Simulation summary

* an isolated pair of neutral N and Bi atoms, lowest electronic state found, head-on collision, by centre-of-mass energy: scalar-relativistic Hartree-Fock (remark: not checked against measurements) distance of closest approach (at 1000 eV) 0.4926 Å, distance of closest approach (at 3000 eV) 0.3276 Å
* breakdown of CH2NH already adsorbed on copper (111) into CH2* and NH*: harmonic transition-state theory on optB88-vdW//rev-vdW-DF2 (remark: the same calculation in rev-vdW-DF2 missed its lab check on barriers) log10 of the forward rate constant in s⁻¹ (200 °C) -4.6, log10 of the forward rate constant in s⁻¹ (300 °C) -1.8, log10 of the forward rate constant in s⁻¹ (400 °C) 0.2, log10 of the backward rate constant in s⁻¹ (300 °C, per site at unit coverages) 6.2, log10 of the reaction probability per collision from the gas (300 °C) -11.6
* intermediate of the gas-phase ligand exchange Ir(MeCp)(chd) + AlCl3 → Ir(chd)Cl + Al(MeCp)Cl2, singlet, with both the old and the new bonds; chd: 1,3-cyclohexadiene: r²SCAN-D4//ωB97X-D3(BJ) (remark: not checked against measurements) enthalpy at 298 K relative to the separated reactants -17.6 kJ/mol
* SiH2F2(ads) → SiHF2(ads) + H(ads) on the Mo(110) surface: RPBE//rev-vdW-DF2 (remark: not checked against measurements) reaction energy (each species adsorbed separately) -0.24 eV
* gas-phase dissociative ionization e⁻ + Ta(NtBu)(OH)3 → Ta(NtBu)(OH)2 + OH⁺ + 2 e⁻: ωB97M-V//ωB97X-D3(BJ) (remark: not checked against measurements) thermochemical threshold energy at 0 K 18.38 eV
* freestanding (001)-oriented antipolar Pbca Hf0.5Zr0.5O2 thin film with a thickness of 6 cation layers, indexed on a 10.0 × 5.2 × 5.1 Å cell, Hf and Zr in alternate planes, in-plane lattice relaxed, with areas as cut, bare: r²SCAN+rVV10 (remark: this method missed its lab check) change from the bulk in the spacing between cation layers 1 and 2 (counted from the surface, mean of both faces) -1.3 %, change from the bulk in the spacing between cation layers 2 and 3 (counted from the surface, mean of both faces) 0.3 %, change from the bulk in the spacing between cation layers 3 and 4 (counted from the surface, mean of both faces) 0.1 %
* BH2F(ads) → BH2(ads) + F(ads) on the Ru(0001) surface: harmonic transition-state theory on r²SCAN+rVV10//rev-vdW-DF2 (remark: the same calculation in rev-vdW-DF2 missed its lab check on barriers) log10 of the backward rate constant in s⁻¹ (300 °C, per site at unit coverages) 8.4, log10 of the reaction probability per collision from the gas (300 °C) 0.0
* N2H4 adsorbed on bare NiSi(010), in the setting Pnma, whose b is the shortest axis, coverage 0.89 per nm², intact: r²SCAN+rVV10 (remark: the thin slab distorts; the surface is metastable, as it has a lower form; at best metastable, as a reacted form is lower in r2SCAN+rVV10) net Bader charge on the adsorbate -0.06 e, work function change on adsorption -0.43 eV
* trigonal Pt2Al3 (P-3m1, no. 164), native Pt interstitial (Pt_i): RPBE (remark: the same calculation in r2SCAN missed its lab check on diffusion in compounds) migration barrier (in the basal plane) 1.97 eV, activation energy of diffusion, formation plus migration (in the basal plane, stoichiometric crystal at 300 °C) 3.34 eV
* FeB-type hafnium monosilicide: rev-vdW-DF2 (remark: not checked against measurements) harmonic free energy of formation at 200 °C -0.776 eV/atom, harmonic free energy of formation at 300 °C -0.772 eV/atom, harmonic free energy of formation at 400 °C -0.768 eV/atom
* amorphous In-Ga-O with In:Ga = 2:1, H atom (neighbours In at 1.82 Å (which has 6 O), In at 2.22 Å (5 O); nearest O at 2.64 and 2.72 Å) at an O vacancy holding one H (charge +1; as H on metal; the missing O was bonded to 2 In and 1 Ga; nearest metals In at 2.0 Å, In at 2.1 Å, Ga at 2.8 Å, In at 3.1 Å and Ga at 3.2 Å): HSE06 on r²SCAN geometries (remark: such values missed their lab check, which had only other elements; a learned potential made the glass; includes a lasting rearrangement of the glass) quadrupole coupling C_Q of ²H 0.046 MHz, field-gradient asymmetry η 0.39
* amorphous InGaZnO4 (a-InGaZnO4), O atom (bonded to 1 In, 1 Ga and 1 Zn; 3.04 Å from the defect) at interstitial H (charge -1; as H on metal; nearest metals Zn at 1.7 Å, In at 1.9 Å, Zn at 2.6 Å, Zn at 3.4 Å and Ga at 3.4 Å): r2SCAN meta-GGA (remark: such values missed their lab check; a learned potential made the glass; usually not the lowest form at this charge) quadrupole coupling C_Q of ¹⁷O 3.60 MHz, field-gradient asymmetry η 0.76